Simulation summary

B2Se3 in Cmc2_1, without spin polarization by r2SCAN+rVV10 => theoretical E_g (direct) 2.04 eV
MoLi2Te3 in C2/m by r2SCAN => formation energy per atom -0.55 eV per atom
Mg5SiP2 in Pmmn by r2SCAN+rVV10 => magnetic moment per atom 0.00 μ_B/atom
MgGeBi2 in P-1 by r2SCAN+rVV10 => magnetic moment per atom 0.00 μ_B/atom
RuNaRbO4 in Pnna by r2SCAN => formation energy per atom -1.47 eV per atom
HgSe in P-3m1, start: HSE06 by G0W0@HSE06 with spin-orbit coupling => energy margin of the class assignment at the G0W0 level 0.20 eV, signed inversion gap at the G0W0 level (negative when bands are inverted) 0.20 eV, lasting inversion energy E_inv at the G_0W_0 level 0.20 eV
PdSi6 in R-3m by r2SCAN => volumetric mass density 3.54 g/cm3, formation energy with respect to competing phases 222 meV/atom, crystal binding energy relative to isolated atoms 4.51 eV per atom, density of states at the Fermi level 0.13 per eV per atom
Cr3O5 in P-1 by r2SCAN+U => volume per atom 10.7 A^3/atom
Sc3TmO6 in C2 by r2SCAN => volume per atom 12.4 A^3/atom
Sn2Si in P2_1/c by r2SCAN => formation energy per atom 0.04 eV per atom
Mo5N6 in P63/mcm by r2SCAN => magnetic moment per atom 0.00 μ_B/atom
CoY4Si2 in C2/m by r2SCAN => volumetric mass density 4.73 g/cm3, formation energy with respect to competing phases 56 meV/atom, crystal binding energy relative to isolated atoms 4.93 eV per atom, density of states at the Fermi level 0.46 per eV per atom
Co4ZnGa3 in Im-3m by r2SCAN => volumetric mass density 9.06 g/cm3, formation energy with respect to competing phases 14 meV/atom, crystal binding energy relative to isolated atoms 3.75 eV per atom, density of states at the Fermi level 0.29 per eV per atom
SrO2 in C2/c by HSE06 => theoretical bandgap energy 5.18 eV
Cs3Sb2Br9 in P-3m1 by G0W0@r2SCAN => theoretical E_g,dir − E_g (G0W0, no excitonic effects) 0.05 eV
GaW in C2/m by r2SCAN => formation energy per atom 0.03 eV per atom
Ru2B3 in P6_3/mmc, (20-23) slab by r2SCAN => surface energy γ 3.01 J/m^2
Mn6WSc2 in I4_1/amd by r2SCAN => maximum magnetic moment on an individual atom 3.17 μ_B, magnetization 0.00 T, absolute value of the spin polarization at E_F 0.00 %
Cs2Fe2VO9P in C2/m by r2SCAN+U => formation energy per atom -2.21 eV per atom
Cu3Co2La in P6/mmm by r2SCAN => maximum magnetic moment on an individual atom 1.56 μ_B, magnetization 0.00 T, absolute value of the spin polarization at E_F 0.00 %, lowest energy among non-FM spin configurations, referenced to FM -33 meV per magnetic atom
HgSe2S4 in C2 by r2SCAN => volume per atom 26.4 A^3/atom
Rh4Ga2FeMnO12 in P-6m2 by r2SCAN+U => K_0 222 GPa
Ti4Fe11O24 in Cc by r2SCAN+U => volumetric mass density 4.65 g/cm3, formation energy with respect to competing phases 61 meV/atom
CoTaSi2 in Cmcm by r2SCAN (remark: the magnetic order is undecided) => maximum magnetic moment on an individual atom 0.44 μ_B, magnetization 0.04 T, absolute value of the spin polarization at E_F 26 %, lowest energy among non-FM spin configurations, referenced to FM 2 meV per magnetic atom